First-principles data

## wurtzite-type ZnO containing Sc at 12.5% of cation sites and charge-balancing cation vacancies at 6.25% of cation sites, zero external stress, random alloy modelled by one Zn39Sc6O48 SQS
r²SCAN+rVV10 results
mean Z*_⊥(Zn), perpendicular to c: 2.07 e
mean Z*_33 of Zn (3 ∥ c): 2.10 e
mean Z*_⊥(Sc), perpendicular to c: 3.25 e
mean Z*_33 of Sc (3 ∥ c): 3.59 e
mean Z*_⊥(O), perpendicular to c: -2.09 e
mean Z*_33 of O (3 ∥ c): -2.16 e